Calculated properties

crystal; space group; case; functional; remark; result
the gas-phase reaction PH2(nPr) → PH2 + nPr; -; -; a collision-limit estimate on CCSD(T)//PBE0-D3(BJ); not checked against measurements; "upper limit of log10 k∞ (k∞ in s⁻¹) at 200 °C -12.7; upper limit of log10 k∞ (k∞ in s⁻¹) at 300 °C -7.1; upper limit of log10 k∞ (k∞ in s⁻¹) at 400 °C -3.2"
niobium trialuminide(213) surface; I4/mmm; outer planes as cut: Al/Al/Al/Nb at depths of 0.0/0.4/0.7/1.1 Å, axes: 3.8 × 3.8 × 8.6 Å; optB88-vdW//rev-vdW-DF2; not checked against measurements; electron work function 4.40 eV
a Si dangling bond (backed by two Si and one O) near the interface of HfO2/SiO2 on Si(001); -; 0.5 Å into the Si from interface 4, the lower (001) face of Si against SiO2, total charge 0, reaction: among the atoms of Si-H + HF, a step that breaks Si-H, O-H and Hf-F and forms Si-F, Hf-H and H-H; RPBE + transition-state theory with a kT/h prefactor; "one path at one site in one model; a more direct path may be much lower; the start differs between HSE06 and r2SCAN; not checked against measurements"; "decadic logarithm of the forward rate constant in 1/s, corrected for zero-point energy, at 125 °C -4.8; decadic logarithm of the forward rate constant in 1/s, corrected for zero-point energy, at 400 °C 2.7"
substrate-free Hf₀.₅Zr₀.₅O₂ film 6 cation layers thick, cut parallel to the (001) plane of the tetragonal P42/nmc crystal; -; indexed using lattice parameters 3.6, 3.6 and 5.2 Å, Hf planes alternating with Zr planes, 1 O-to-NH exchange(s) per 26 Å² on each of the two surfaces; r²SCAN+rVV10; not checked against measurements; "average cation Bader charge in cation layer 1 from the surface (averaged over both surfaces) 2.56 e; average cation Bader charge in cation layer 2 from the surface (averaged over both surfaces) 2.67 e; average cation Bader charge in cation layer 3 from the surface (averaged over both surfaces) 2.67 e"
polar o-phase (Pca21) ZrO₂(001) with IrAl(110) top and bottom contacts shorted together; -; 8 cation layers, mismatch taken up by straining the CsCl-type IrAl, abrupt interfaces, no domain walls, P = 0 taken at cubic fluorite; r²SCAN+rVV10; not checked against measurements; mid-film out-of-plane polarization as a fraction of the bulk value 107 %
silicon-I; -; defect pair of an Al substitutional and a Pt substitutional, charge 0, spin 1/2, about C1 symmetry, nucleus: Si with 3 Si at 2.34 to 2.36 Å and 1 Pt at 2.35 Å, with the most spin; HSE06; the isotropic part lacks core polarization; "isotropic hyperfine constant a(²⁹Si) -69.3 MHz; axial spin-dipolar term b of the ²⁹Si A-tensor (A∥ = a_iso + 2b) -25.6 MHz"
amorphous In-Ga-Zn oxide (In:Ga:Zn = 1:2:1); -; O atom (bonded to 2 In, 1 Ga and 1 Zn at 1.90 to 2.20 Å), defect-free, quenched sample 4; HSE06 on r²SCAN geometries; "such values missed their lab check; a learned potential made the glass"; ¹⁷O C_Q -1.49 MHz
aqueous [FeF2(H2O)4]; -; octahedral, quintet; B3LYP-D4/C-PCM with 12 explicit outer waters; -; "average Fe–F bond length 2.037 Å; Fe–water bond distance (avg.) 2.208 Å; nHB donated to outer-shell waters 8; number of hydrogen bonds donated to the solute by outer-shell water molecules 6"
gas-phase reaction TeH(OEt) → TeH + OEt; -; -; CCSD(T)//PBE0-D3(BJ); "not checked against measurements; spin-orbit coupling is treated only roughly"; bond dissociation enthalpy (BDE) at 298 K 206.5 kJ mol⁻¹
otherwise H-covered 4H-SiC(0001) with bilayer steps; -; reaction H(g) + SiH3* → SiH2* + H2(g) (abstraction by a radical) at a surface C atom at a step's edge, a neighbouring C bears H, 2.62 nm² cell; r²SCAN+rVV10; -; difference in zero-point energy between the separated products and the separated reactants (products minus reactants) 0.00 eV
polar orthorhombic (Pca21) HfO2 with Ce on 12.5% of the cation sites, with the dopants clustered on neighbouring sites; -; stress-free, Hf28Ce4O64 cell, uniform polarization reversal with oxygen crossing the cation planes, through Pbcm; PBEsol; not checked against measurements; "transition-state energy for polarization switching, relative to the initial polar state 162.5 meV per formula unit; E_reversed − E_initial (dopants fixed in place) 0.1 meV per formula unit; c-axis spontaneous polarization, half the polarization change on switching 71.8 μC/cm²"
Si-O bond breaking by aqueous HF/HCl etchant in the Si(CH₃)₃-OSiH₃ cluster model of low-k carbon-doped oxide; -; 3 extra explicit H2O, [preassociated etchant] = 1 M, direct route, no adduct; r²SCAN-D4/SMD//B3LYP-D4; "this method missed its lab check; the change with temperature is unreliable"; common logarithm of the transition-state theory (TST) rate per bond per second with 1 molar pre-associated etchant at 80 °C -1.4
amorphous InGaZnO₄; -; 24 Ga atoms, melt-quench model no. 8, without defects; r²SCAN; "not checked against measurements; a learned potential made the glass"; "initial-state ΔBE(Ga 1s), avg. of the 19 atoms bonded to 4 O vs. avg. of all Ga -0.05 eV; initial-state ΔBE(Ga 1s), avg. of the 5 atoms bonded to 5 O vs. avg. of all Ga 0.19 eV"
gaseous Sn(OH); -; -; ωB97M-V//PBE0-D3(BJ); -; spin multiplicity of the lowest-energy spin state 2
the gas-phase dissociative ionization e⁻ + GaCl(OEt) → GaCl + OEt⁺ (rearranged) + 2 e⁻; -; -; r²SCAN-D4//ωB97X-D3(BJ); not checked against measurements; 0 K thermochemical threshold energy 7.94 eV
second intermediate in the aqueous cleavage of the Si-Si bond of SiH2(SiH3)-SiH3 (a cluster model of silicon) by F⁻; -; "1 further explicit water, etchant at 1 mol/L, associative path; at this point: with the bond broken and a new group on the center"; ωB97M-V/SMD//B3LYP-D4; -; "Wiberg bond order (WBO) of the silicon–silicon bond to the leaving group 0.07; IAO charge on the central Si atom 0.87 e; leaving Si atom charge (IAO) -0.22 e; Wiberg bond index of the newly formed Si–F bond 0.55"
(0001)-oriented wurtzite Al₀.₆₇Sc₀.₃₃N between short-circuited rhodium-terminated RhAl(001) electrodes; -; thickness 8 cation layers, zigzag-chain ordering of the minority cation, RhAl in the CsCl structure strained to the film's in-plane lattice, single domain, abrupt interfaces; RPBE on r²SCAN+rVV10 geometries; "not checked against measurements; the electrode is strained by up to 5.3%"; out-of-plane internal field E_int in the film (positive if parallel to the polarization) -5.0 MV/cm
amorphous WO3 with 4.1 OH per nm² (a model of tungsten's native oxide); -; reaction Ru(tmm)(CO)3 → Ru(tmm)(CO)2* + CO (Ru(tmm)(CO)3 = tricarbonyl(trimethylenemethane)ruthenium), 1.46 nm² cell, gas at 10 Pa; transition-state theory on rev-vdW-DF2//r²SCAN+rVV10; "this method missed its lab check on sticking probabilities; one patch of a glass that a learned potential made; with estimated vibrations"; "log10 of the net turnover frequency in s⁻¹ at 150 °C, neglecting competing reactions -13.7; log10 of the net turnover frequency in s⁻¹ at 250 °C, neglecting competing reactions -11.2; log10 of the net turnover frequency in s⁻¹ at 350 °C, neglecting competing reactions -9.5; log10 of the net turnover frequency in s⁻¹ at 450 °C, neglecting competing reactions -8.2"
F-43m SiGe host with gallium incorporated at 3.12% of the germanium lattice positions (7.3×10²⁰ cm⁻³); -; neutral dopants periodically arranged in the ordered alloy, cell fixed to the undoped r2SCAN one, site point group -43m; r²SCAN; not checked against measurements; "mean Ga nearest-neighbour bond length 2.383 Å; displacement Δr of Ga relative to the host lattice site 0.00 Å; avg. NN bond length of the replaced host atom (undoped) 2.402 Å"
m-hafnium oxide; -; Li dopant on a Hf site, most stable configuration of each charge state; DD-r²SCAN; not checked against measurements; "relaxation volume for q = -3, EF at the VBM 7.7 Å3; relaxation volume in charge state -3 with the Fermi level at the conduction band minimum 3.9 Å3; biaxial strain coefficient of the formation energy ((001) plane, tensile strain positive) in charge state -3, Fermi energy at the valence-band maximum -145 meV/%; dE_f/dε (uniaxial stress ∥ [100], tensile ε > 0, q = -3, EF = E_VBM) -161 meV/%"
the reaction MoCp2(NH)* → MoCp2* + NH* on Mo/N-terminated β-Mo2N(001); -; -; r²SCAN+rVV10//rev-vdW-DF2; "the same calculation in rev-vdW-DF2 missed its lab check; the program warned about an electronic state; the barrier may be far too high, as the path may not begin at the reactant's lowest pose"; activation energy from the adsorbed reactant 0.73 eV
intermediate in the gas-phase exchange of ligands between Pt(CH₂CHCH₂)₂ and AlCl₃ to give Pt(CH₂CHCH₂)Cl and Al(CH₂CHCH₂)Cl₂; -; spin multiplicity 1, containing both the breaking and the forming bonds; ωB97X-D3(BJ); -; "relative entropy at 298 K and 1 bar (vs. separated reactants) -165.6 J/(mol K); q_Hirshfeld (first reactant fragment) 0.31 e"
polar Pca2₁ phase of Hf₀.₇₅Zr₀.₂₅O₂ with 3.12 cat.% Ba and compensating vacancies on 1.56% of O sites; -; stress-free, Hf₂₃Zr₈BaO₆₃ SQS supercell, one configuration; HSE06; not checked against measurements; calculated VBM–CBM gap (counting any defect levels) 5.40 eV
the reaction (CH3)3CN* → CH3C(CH2)(CH3)N* + H* on Mo(321); -; -; rev-vdW-DF2; -; "TS C···H distance (bond cleavage) 1.53 Å; magnitude of the TS imaginary frequency with the slab atoms held fixed 1041 1/cm; net QTAIM charge on the adsorbate in the transition state -1.29 e; ZPE correction to the forward barrier -0.18 eV"